compound, space group, case, functional, remark, result, expt.
GeSi3O8, Cmmm, "neutral Si vacancy (site 1 of 2), 24-atom cell", PBE+D3(BJ), "doubtful: the moment doesn't fit the electron count, so bands are partly filled on this k-mesh", net spin magnetization integrated over the cell 3.689 μB; highest spin magnetic moment among all atomic sites 0.545 μB, -
rhombohedral BiSbScFeO₆, R3, -, WC, -, highest spin magnetic moment among all atomic sites 3.649 μB, -
α-cristobalite SiO2, P41212, "(001) surface, 5.3 Å film", GGA-PBEsol, -, ionization energy 7.69 eV, SiO2 (amorphous): ionisation energy = 9.4 eV
GeSi2N4, P21/m, "neutral Si vacancy (site 2 of 2), 28-atom cell", HSE06 hybrid DFT, doubtful, net spin magnetization integrated over the cell 4 μB, -
rhombohedral lithium aluminide, R3̄m, at a (111) biaxial strain of +2%, GGA-PBEsol, -, unit-cell parameter a 4.558 Å; cell length c 10.90 Å, -
rhombohedral TiCrC₂ (101̄0), R3̄m, 3.4-Å-thick slab, PET-OMat-S (machine-learned potential), -, specific surface energy 2.47 J/m², -
orthorhombic TiNbSi₄, F222, -, PET-MAD-S 1.6 (machine-learned potential), without LO-TO splitting, maximum zone-center phonon frequency (no LO-TO splitting) 410 cm-1, -
cubic YTh₃, Pm3̄m, "Sr at the Th position (Sr_Th), 1-in-24 replacement", r2SCAN meta-GGA, -, unit-cell parameter a 5.082 Å; average distance from the impurity site to the 12 nearest atoms 3.677 Å; per-atom volume change ΔV/V_0 1.200 %, -
matlockite-type SrFBr (100), P4/nmm, 6.3-Å-thick slab, GGA-PBE, doubtful: it includes the strain energy of another functional's geometry, specific surface energy 0.49 J/m², -
rhombohedral ordered PbS₀.₅Se₀.₅ (112̄0), R3̄m, 8.6-Å-thick slab, GGA-PBE, -, E_vac − E_CBM 3.43 eV, -
rhombohedral CdZn₄S₄Te (112̄0), R3m, 8.0-Å-thick slab, GGA-PBE, -, E_vac − E_CBM 3.85 eV, -
cubic LiMgAs (110), F4̄3m, 4.4-Å-thick slab, HSE06@PBE, -, E_vac − E_CBM 2.67 eV, -
zinc-blende cadmium oxide, -, -, HSE06 hybrid DFT, -, calculated minimum vertical band gap 1.008 eV, "CdO (rock salt, Fm-3m): smallest direct gap = 2.3 eV"
tetragonal SrCo₂As₂, I4/mmm, "Pt at the Co position (Pt_Co), 1-in-10 replacement", GGA-PBE, -, DOS within ~0.4 eV of E_F 0.704 states/eV per atom; spin polarisation near the Fermi level 11.45 %; net spin magnetization integrated over the cell 5.651 μB; highest spin magnetic moment among all atomic sites 0.654 μB, -
orthorhombic Y₂InN₃, Immm, "neutral Y-site vacancy (V_Y), supercell of 30 atoms", GGA-PBE, -, mean radial shift ⟨Δr⟩ of the defect's first neighbours (negative if inward) 0.189 Å; largest displacement magnitude among host-lattice atoms 0.223 Å, -
HfGe2Si3N8, C2, "neutral Si vacancy (site 1 of 2), 28-atom cell, from the pure elements", PET-OMat-S (machine-learned potential), -, defect formation enthalpy ΔH_f 6.04 eV, -
hexagonal ordered W₀.₂₅Mo₀.₇₅S₂, P6̄m2, -, SevenNet-0+D3(BJ) (machine-learned potential), -, ΔE_f -1.04 eV/atom, -
hexagonal TiRh (112̄0), P6̄m2, 7.1-Å-thick slab, GGA-PBE, doubtful: it includes the strain energy of another functional's geometry, specific surface energy 1.71 J/m², -
fcc silver, -, -, rev-vdW-DF2, -, incompressibility 98 GPa, bulk modulus = 100.7 GPa (fcc)
Al₆TeS₂Se₃, -, 2D slab, HSE06+D3(BJ), doubtful: it includes the strain energy of another functional's geometry, mixing energy relative to isostructural Al₂TeSe and Al₂SSe sheets -10.91 meV/atom, -
HfZrTaSe6, Cm, "sheet, 1 layer", PBE+D3(BJ), -, DOS within ~0.2 eV of E_F 0.323 states/eV per atom, -
Ga6AlInO12, P1, -, GGA-PBEsol, -, average nearest-neighbor distance around In (CN = 4) 2.019 Å, -
α-tin, -, -, r2SCAN meta-GGA, -, incompressibility 44 GPa, bulk modulus = 42.5 GPa (semiconducting form)
CoNi2Al3, P-3m1, "neutral Ni vacancy, 36-atom cell", GGA-PBEsol, -, DOS within ~0.4 eV of E_F 0.559 states/eV per atom, -
orthorhombic copper(II) sulfide (001), Cmcm, 13.7-Å-thick slab, PET-OMat-S (machine-learned potential), -, specific surface energy 0.59 J/m², -
CoNi3Si8, Pmmm, "Sn substituting for Si (next to 1 Co and 3 Ni), 1 in 16", GGA-PBE, -, substitutional energy 1.41 eV, -
tetragonal ordered Hf₀.₅Ti₀.₅O₂, P4̄2₁m, "neutral Li interstitial (Liᵢ), supercell of 24 atoms", DFT-LDA, -, calculated largest energy gap near the Fermi level 2.576 eV; calculated energy separation between the highest filled and lowest empty states 0.000 eV, "Hf0.5Ti0.5O2 (orthorhombic, Pbcn): optical gap = 3.42 eV (nanostructure, nanocrystalline sputtered film, allowed indirect transition, optical transmission)"
trigonal WSiC₂, P3m1, "neutral W-site vacancy (V_W) (site 2 of 3), 48-atom supercell, elemental reference states", PET-MAD-S 1.6 (machine-learned potential), -, defect formation enthalpy ΔH_f 2.67 eV, -
tetragonal ZrSnO₄, I4₁/amd, -, r2SCAN meta-GGA, doubtful: it includes the strain energy of another functional's geometry, ΔE_f -2.59 eV/atom, -
Al4PSbAs2, Cm, -, GGA-PBE, -, ρ 3.497 g cm⁻³; mean NN distance 2.458 Å; unit-cell parameter a 13.60 Å; lattice constant b 4.101 Å; cell length c 7.101 Å; β angle of the conventional unit cell 100.0 deg, -
cubic ordered Cd₀.₂₅Hg₀.₇₅Te, Pm3̄m, -, PET-OMat-S (machine-learned potential), -, Debye temperature derived from elastic moduli 158.9 K, -
cubic silicon disulfide (001), Pa3̄, 8.5-Å-thick slab, revPBE, "doubtful: the cells may differ in a second way, such as a distortion that only some of them made, so their differences needn't come from the stated change", specific surface energy -1.35 J/m², -